r²SCAN predicts that Li on Ga's site next to Mn on Ga's site in wurtzite GaN (space group P63mc) (charge -1, Cs symmetry, local vibrational mode: the 2nd highest of 7, in a phonon gap) has a fraction of the mode's kinetic energy localized on the defect's Li atom of 0.37, a squared amplitude of the normalised mass-weighted eigenvector on one N atom at a distance of 2.00 Å from the defect Li of 0.14, a squared amplitude of the normalised mass-weighted eigenvector on one N atom at a distance of 1.99 Å from the defect Li of 0.10, a squared amplitude of the normalised mass-weighted eigenvector on one N atom at a distance of 2.02 Å from the defect Li of 0.05 and a tilt of the defect Li atom's oscillation direction away from the c-axis of 28 degrees.
r²SCAN predicts that W on Al's site in InAl3As4 (space group P-43m) (an ordered alloy) (remark: this charge state isn't settled) has a closest tungsten–arsenic distance, charge state -1 of 2.46 Å and a tungsten displacement from the lattice site in the -1 charge state of 0.01 Å.
LDA on rescaled PBEsol geometries gives cubic Pt(223) (space group Fm3̄m) (unreconstructed (111) vicinal) (remark: not checked against measurements) a surface formation energy of 2.16 J/m2. Measurements on Pt (Fm-3m) find a mean surface energy of 2.28 J/m² (at the melting point).
HSE06 on r²SCAN geometries predicts that an In atom (bonded to 5 O at 2.07 to 2.29 Å) in amorphous indium-gallium oxide (1:5 In:Ga) (pristine structure from quench run 6) (remark: such values missed their lab check, which had only other elements; a learned potential made the glass) has a ¹¹⁵In quadrupolar coupling constant C_Q of -301 MHz.
r²SCAN predicts that an O atom (bonded to 4 Zn; 3.16 Å from the defect) at an O vacancy holding one H (charge -1; as H on metal; the missing O was bonded to 1 Ga and 2 Zn; nearest metals Ga at 1.8 Å, Zn at 1.9 Å, Zn at 2.5 Å, Ga at 2.9 Å and Zn at 3.4 Å) in amorphous InGaZnO_x (In/Ga/Zn molar ratio 1/3/6) (remark: such values missed their lab check; a learned potential made the glass; it may ionize in a larger cell; metals trap two of the electrons, and in HSE06 such forms are almost never as stable as charge +1; the sign means little, as η is near 1) has a ¹⁷O quadrupole coupling C_Q (eQV_zz/h) of -1.49 MHz and a quadrupolar asymmetry of 0.98.
rev-vdW-DF2 gives the reaction MoP(PF3)2* → Mo(PF3)2* + P* on Mo/N-terminated β-Mo2N(001) (remark: this method missed its lab check; the saddle has no imaginary mode on a rigid slab) a forward activation barrier from the adsorbed reactant of 0.11 eV.
HSE06 (partly with r²SCAN force constants) + T-matrix gives H on C's site in 3C-SiC (space group F-43m) (charge +1, H relaxed off the site, like an interstitial beside a vacancy) (remark: not checked against measurements; the defect's scattering is probably a little low; a charged defect's resonance can depend on the cell's size; from a small supercell, whose images affect the defect strongly) a lowest frequency of resonant phonon scattering, identified from phase shifts, sharp or broad of 4.7 THz.
harmonic transition-state theory on optB88-vdW//rev-vdW-DF2 predicts that the reaction Ru(C2H5)Cp(CO)2* → Ru(C2H4)Cp(CO)2* + H* on Ru(0001) precovered with 10.1 O per nm² (1.59 nm² cell) (remark: the same calculation in rev-vdW-DF2 missed its lab check on clean surfaces' barriers; may be too fast, as any rise to the separated fragments isn't counted) has a log10 k_fwd (s⁻¹) at 200 °C of 8.3.
HISS predicts that the (Hᵢ + N_C) complex in cubic C (space group Fd3̄m) (N↑ − N↓ equivalent to 1 μB at q = +1 and 0 μB at q = 0) (remark: such values missed their lab check) has a PL FWHM (0 K, electron capture, initial charge +1) of 0.71 eV.
r²SCAN on HSE06 geometries gives a Be_B center in hexagonal BN (at the measured lattice, charge 0, spin 1/2, about C2v symmetry, nucleus: B with 3 N at 1.44 to 1.45 Å, 1.44 Å from the atom with the most spin, mean of 2 alike) an e²qQ/h for ¹¹B of 3.78 MHz and a spin-up minus spin-down electron count in the atom's Voronoi cell of -0.008 electrons.
PBE0-D3(BJ)/SMD//B3LYP-D4 with 12 explicit outer waters predicts that the aqueous reaction [Ce(SO₄)(H₂O)₇]2+ + H₂O ⇄ [Ce(SO₄)(OH)(H₂O)₇]+ + H+ (ligand, in any protonation state: sulfate) (remark: the same calculation in ωB97M-V/SMD missed its lab check; the method's mean absolute error on like measurements is 2.2 log units) has a −log₁₀ K_a (T = 25 °C) of 0.3.
rev-vdW-DF2 predicts that atomic H adsorbed on Al-terminated θ-CuAl2(001) precovered with 2.2 hfac per nm² (1.83 nm² cell, hfac: hexafluoroacetylacetonate) (remark: this method missed its lab check on clean surfaces; the layer rearranges into a lower form than its reference; the search may have missed a lower arrangement of the layer; the clean surface's cell may differ in width) has a change in E_ads with respect to the pristine surface (positive = less strongly bound) of -0.08 eV.